Simulation summary

Crystal & Space group & System & Functional & Remark & Result \\
\hline
Cd3SSe2 & P3m1 & neutral S vacancy (site 1 of 2), 36-atom cell & HSE06@PBE & - & calculated largest eigenvalue gap in the neighborhood of the Fermi level 1.578 eV; calculated energy gap between occupied and unoccupied states 1.578 eV \\
PdTl2Br4 & P4/mmm & - & HSE & doubtful & calculated largest eigenvalue gap in the neighborhood of the Fermi level 1.948 eV \\